First-principles data

When Bi₃AgSr₃ [#12] is calculated with r2SCAN+rVV10, the mean atomic volume is 33.3 Å³ per atom.

When NpTlRb₂Cl₆ [#14] is calculated with r2SCAN+U, the mean atomic volume is 34.9 Å³ per atom.